DFT results

compound & system & theory & remark & E − E(AbA Ba) [meV per unit cell] & van der Waals gap (distance between facing atomic planes) [Å] \\
\hline
BP on WSSe in AbA Ac stacking, WSSe ordered Se-W-S from the bottom & stacking written from the bottom layer up, anion sites capitalized, lattice mismatch fully accommodated by strain & optB86b-vdW & not checked against measurements; sensitive to the choice of valence shells & 26.72 & 3.674 \\